{"compound": "amorphous Ga-Zn oxide (Ga:Zn = 5:1)", "system": "Ga atom (neighbours O at 1.84, 1.84 and 1.94 Å; nearest metal Ga at 3.01 Å; 1.75 Å from the defect) with the most spin in its sphere at an O vacancy (charge +1; the missing O was bonded to 3 Ga; nearest metals Ga at 1.8 Å, Ga at 1.9 Å, Ga at 2.9 Å, Zn at 3.7 Å and Ga at 3.7 Å)", "method": "r2SCAN meta-GGA", "remark": "a learned potential made the glass; this form is never the stable one in HSE06", "s-channel spin population in the atom's projector augmented-wave sphere [electrons]": 0.158, "p component of the local spin magnetization in the PAW sphere [electrons]": 0.126, "on-site d spin population (PAW sphere) [electrons]": -0.002}
{"compound": "a-InGaZnO4 at a low density of 5.53 g/cm³", "system": "In atom (neighbours O at 2.05, 2.07, 2.11 and 2.12 Å; nearest metal Zn at 3.09 Å; 2.28 Å from the defect) at an O vacancy (charge +1; the missing O was bonded to 1 In, 1 Ga and 2 Zn; nearest metals Ga at 1.8 Å, Zn at 2.0 Å, In at 2.3 Å, Zn at 2.6 Å and Ga at 3.5 Å)", "method": "r2SCAN meta-GGA", "remark": "a learned potential made the glass; this form is never the stable one in HSE06", "s-channel spin population in the atom's projector augmented-wave sphere [electrons]": 0.015, "p component of the local spin magnetization in the PAW sphere [electrons]": 0.006, "on-site d spin population (PAW sphere) [electrons]": 0.005}
{"compound": "In-Ga-Zn oxide (amorphous, 1:3:6 metal atomic ratio)", "system": "H atom (neighbours Zn at 1.59 Å (which has 3 O), Zn at 1.73 Å (4 O), Ga at 2.13 Å (3 O); nearest O at 2.43 and 2.59 Å) at an O vacancy holding one H (charge 0; as H on metal; the missing O was bonded to 1 Ga and 2 Zn; nearest metals Ga at 1.7 Å, Zn at 1.8 Å, Zn at 2.2 Å, Zn at 2.6 Å and Ga at 3.2 Å)", "method": "LAK on r2SCAN geometries", "remark": "a learned potential made the glass; this form is never the stable one in HSE06", "s-channel spin population in the atom's projector augmented-wave sphere [electrons]": 0.051}
{"compound": "In-Ga-Zn oxide (amorphous, 1:3:2 metal atomic ratio)", "system": "Ga atom (neighbours O at 1.81, 1.88, 1.92 and 1.92 Å; H at 2.00 Å; nearest metal Ga at 2.86 Å; 1.89 Å from the defect) at an O vacancy holding one H (charge 0; as H on metal; the missing O was bonded to 3 Ga; nearest metals Ga at 1.9 Å, Ga at 1.9 Å, Ga at 2.5 Å, Ga at 3.3 Å and Ga at 3.3 Å)", "method": "HSE06 on r2SCAN geometries", "remark": "a learned potential made the glass; this form is never the stable one in HSE06", "s-channel spin population in the atom's projector augmented-wave sphere [electrons]": 0.003, "p component of the local spin magnetization in the PAW sphere [electrons]": 0.004, "on-site d spin population (PAW sphere) [electrons]": 0.001}
{"compound": "In-Ga-Zn oxide (amorphous, 2:1:2 metal atomic ratio)", "system": "In atom (neighbours O at 2.13, 2.16, 2.19, 2.25, 2.26 and 2.38 Å; nearest metal Zn at 3.10 Å; 4.49 Å from the defect) at an O vacancy (charge +1; the missing O was bonded to 2 In, 1 Ga and 1 Zn; nearest metals Ga at 1.8 Å, Zn at 1.9 Å, In at 2.7 Å, In at 2.8 Å and Zn at 3.3 Å)", "method": "HSE06 on r2SCAN geometries", "remark": "a learned potential made the glass; this form is never the stable one in HSE06", "s-channel spin population in the atom's projector augmented-wave sphere [electrons]": 0.003, "p component of the local spin magnetization in the PAW sphere [electrons]": 0.001, "on-site d spin population (PAW sphere) [electrons]": 0.000}
{"compound": "amorphous In-Zn oxide (In:Zn = 2:1)", "system": "In atom (neighbours O at 2.13, 2.13, 2.14, 2.17 and 2.22 Å; nearest metal In at 3.19 Å; 2.17 Å from the defect) at an O vacancy (charge +1; the missing O was bonded to 3 In; nearest metals In at 1.9 Å, In at 2.1 Å, In at 2.2 Å, Zn at 3.5 Å and Zn at 3.6 Å)", "method": "LAK on r2SCAN geometries", "remark": "a learned potential made the glass; the structure isn't a minimum in HSE06; it may ionize in a larger cell; this form is never the stable one in HSE06", "s-channel spin population in the atom's projector augmented-wave sphere [electrons]": 0.008, "p component of the local spin magnetization in the PAW sphere [electrons]": 0.006, "on-site d spin population (PAW sphere) [electrons]": 0.004}
{"compound": "a-Ga-Zn-O (cation ratio Ga:Zn = 1:5)", "system": "H atom (neighbours Zn at 1.58 Å (which has 2 O), Ga at 1.85 Å (4 O); nearest O at 2.48 and 2.56 Å) at an O vacancy holding one H (charge 0; as H on metal; the missing O was bonded to 1 Ga and 3 Zn; nearest metals Ga at 1.7 Å, Zn at 2.1 Å, Zn at 2.1 Å, Zn at 2.5 Å and Ga at 3.2 Å)", "method": "LAK on r2SCAN geometries", "remark": "a learned potential made the glass; this form is never the stable one in HSE06", "s-channel spin population in the atom's projector augmented-wave sphere [electrons]": 0.011}
{"compound": "amorphous In-Ga-Zn oxide (In:Ga:Zn = 3:2:1)", "system": "Zn atom (neighbours O at 1.94, 2.04, 2.10 and 2.10 Å; nearest metal Ga at 2.81 Å; 3.31 Å from the defect) at an O vacancy holding one H (charge 0; as H on metal; the missing O was bonded to 2 In and 1 Ga; nearest metals Ga at 1.9 Å, In at 2.0 Å, In at 2.3 Å, Ga at 3.3 Å and Zn at 3.4 Å)", "method": "LAK on r2SCAN geometries", "remark": "a learned potential made the glass; it may ionize in a larger cell; this form is never the stable one in HSE06", "s-channel spin population in the atom's projector augmented-wave sphere [electrons]": 0.011, "p component of the local spin magnetization in the PAW sphere [electrons]": 0.016, "on-site d spin population (PAW sphere) [electrons]": 0.018}